DFT results

We ran ωB97X-D3(BJ) on the transition state of the gas-phase abstraction Pt(MeCp)(CH3)3 + O → Pt(cyclo[C(CH2)CHCHCHCH])(CH3)3 + OH (on the triplet surface) and found that its distance between the C and H atoms of the bond being broken is 1.22 Å, its order of the breaking carbon-hydrogen bond from Mayer analysis is 0.69, its distance between the O and H atoms of the bond being made is 1.34 Å and its BO_Mayer(O–H) of the forming bond is 0.36.